Simulation summary

When the orthorhombic ThCrS3 (100) surface in Pnma, No. 62 (7.1 Å film) is calculated with DFT-r2SCAN (remark: not the ground state), the largest spin moment on one atom is 3.433 μB.
When As substituting for Te (next to 1 Hg and 3 Zn) in HgZnSTe in P2 (1 in 6) is calculated with DFT (LDA), the theoretical widest gap near the Fermi level is 0.546 eV and the theoretical gap between filled and empty levels is 0.000 eV.
We ran WC on the trigonal BaRhTeO6 (11-20) surface in P312, No. 149 (10.5 Å film) and found that its net moment is 0.0 μB/atom.
We ran DFT-PBEsol on a tellurium atom occupying a selenium lattice site (3-fold site) in tetragonal Mo4GaSe8 in I-4m2, No. 119 (1 in 16) (remark: doubtful: the cells may differ in a second way, such as a distortion that only some of them made, so their differences needn't come from the stated change) and found that its substitution energy is 0.9 eV.
When S substituting for Se (6-fold site) in ScAgSe2 in R3m (1 in 14) is calculated with DFT-HSE06, the substitution energy is -0.2 eV.
We ran OFR2 on orthorhombic FeCu2Pt2Pd4 in Imm2, No. 44 (remark: doubtful: it includes the strain energy of another functional's geometry) and found that its energy of formation is -0.1 eV/atom.
We ran DFT-r2SCAN on a germanium atom occupying a thallium lattice site in orthorhombic CaTl2O4 in Cmcm, No. 63 (1 in 12) and found that its substitution energy is -2.3 eV.
When a neutral Hf vacancy (6-fold site) in Hf5IrGa2 in Fmmm (32-atom cell, from the pure elements) is calculated with DFT-HSE06 (remark: doubtful: it includes the strain energy of another functional's geometry), the defect formation energy is 2.4 eV.